## gaseous SbCl3(PH3), name: trichloro(phosphine)antimony
G0W0@ωB97X-D3(BJ)//ωB97X-D3(BJ) results
ionization energy of occupied level 1, counted from the highest, degenerate levels grouped: 10.0 eV

## gaseous SbCl2(OEt), name: dichloro(ethoxo)antimony
G0W0@ωB97X-D3(BJ)//ωB97X-D3(BJ) results
ionization energy of occupied level 1, counted from the highest, degenerate levels grouped: 10.6 eV

## gaseous MoCl5(OSiMe3), name: pentachloro(trimethylsiloxo)molybdenum
G0W0@ωB97X-D3(BJ)//ωB97X-D3(BJ) results
remark: not checked against measurements
ionization energy of occupied level 1, counted from the highest, degenerate levels grouped: 10.5 eV
ionization energy of occupied level 2, counted from the highest, degenerate levels grouped: 11.1 eV
ionization energy of occupied level 3, counted from the highest, degenerate levels grouped: 11.4 eV
ionization energy of occupied level 4, counted from the highest, degenerate levels grouped: 11.4 eV
ionization energy of occupied level 5, counted from the highest, degenerate levels grouped: 11.4 eV
ionization energy of occupied level 6, counted from the highest, degenerate levels grouped: 11.5 eV

## gaseous SiCl(NCO), name: chloro(isocyanato)silicon
G0W0@ωB97X-D3(BJ)//ωB97X-D3(BJ) results
ionization energy of occupied level 1, counted from the highest, degenerate levels grouped: 10.0 eV
ionization energy of occupied level 2, counted from the highest, degenerate levels grouped: 11.9 eV
ionization energy of occupied level 3, counted from the highest, degenerate levels grouped: 11.9 eV
ionization energy of occupied level 4, counted from the highest, degenerate levels grouped: 12.8 eV
ionization energy of occupied level 5, counted from the highest, degenerate levels grouped: 13.0 eV
ionization energy of occupied level 6, counted from the highest, degenerate levels grouped: 15.0 eV

## gaseous Ir(EtCp)(C2H4), name: (ethylcyclopentadienyl)(ethylene)iridium
G0W0@ωB97X-D3(BJ)//ωB97X-D3(BJ) results
remark: not checked against measurements
ionization energy of occupied level 1, counted from the highest, degenerate levels grouped: 7.0 eV
ionization energy of occupied level 2, counted from the highest, degenerate levels grouped: 7.6 eV
ionization energy of occupied level 3, counted from the highest, degenerate levels grouped: 8.2 eV
ionization energy of occupied level 4, counted from the highest, degenerate levels grouped: 9.6 eV
ionization energy of occupied level 5, counted from the highest, degenerate levels grouped: 10.4 eV
ionization energy of occupied level 6, counted from the highest, degenerate levels grouped: 12.1 eV

## gaseous Ru(tBu-dad), name: (1,4-di-tert-butyl-1,4-diazabutadiene)ruthenium
G0W0@ωB97X-D3(BJ)//ωB97X-D3(BJ) results
remark: not checked against measurements; a ground state's spin is unsure
ionization energy of occupied level 1, counted from the highest, degenerate levels grouped: 5.4 eV
ionization energy of occupied level 2, counted from the highest, degenerate levels grouped: 6.0 eV
ionization energy of occupied level 3, counted from the highest, degenerate levels grouped: 6.3 eV
ionization energy of occupied level 4, counted from the highest, degenerate levels grouped: 6.6 eV
ionization energy of occupied level 5, counted from the highest, degenerate levels grouped: 7.0 eV
ionization energy of occupied level 6, counted from the highest, degenerate levels grouped: 7.7 eV

## gaseous SnS, name: tin monosulfide
G0W0@ωB97X-D3(BJ)//ωB97X-D3(BJ) results
ionization energy of occupied level 1, counted from the highest, degenerate levels grouped: 9.5 eV

## gaseous AlCl2(NSi2H6), name: dichloro(disilylamido)aluminium
G0W0@ωB97X-D3(BJ)//ωB97X-D3(BJ) results
ionization energy of occupied level 1, counted from the highest, degenerate levels grouped: 10.5 eV